Calculated properties

Calculations on the Cl<sub>Si</sub> defect in pyrite-type SiN<sub>2</sub> (1 of 16 replaced) with DFT-r2SCAN yield a length of lattice vector a of 4.477 Å, an avg. dopant–NN distance (6 neighbors) of 2.096 Å and a relative change in volume per atom of 2.503 %.

Calculations on Bi substituting for Ca in SrCa2As2 in P-3m1 (1 in 12) with DFT-r2SCAN yield a length of lattice vector a of 4.769 Å, a lattice parameter c of 7.801 Å and a relative change in volume per atom of 0.418 %.